DFT results

Formula & Space group & System & Method & Result \\
\hline
GeSi₂N₄ & P2₁/m, #11 & C_N defect (site 2 of 4), doped with 12.5% carbon & DFT (PBE) & computed widest DOS gap near the Fermi level EF 2.011 eV; computed HOMO-LUMO energy gap ΔEHL 0.170 eV \\
CoNiAl₂ & Cmcm, #63 & - & DFT (PBE) & DOS near EF (about ±0.2 eV) 0.670 states/eV per atom; spin polarization near the Fermi level -11.93 %; largest local spin magnetic moment μ_spin 0.319 μ_B \\